Calculated properties

Formula	System	Method	Remark	Uncorrected ΔE_ox (stoichiometric → oxidised interface, vs. O2 at 0 K) [eV per O added]
short-circuited Mo(110)/Hf0.5Zr0.5O2(001)/Mo(110) capacitor with a polar Pca2_1 film	8 cation planes thick, ordered alloy, bcc Mo strained to fit the film, abrupt single-domain model, polarization counted from cubic fluorite, with 1/2 O added for each outermost cation at its top interface, polarized toward the top interface	r²SCAN+rVV10	not checked against measurements; includes any change in the interface's reconstruction	-4.55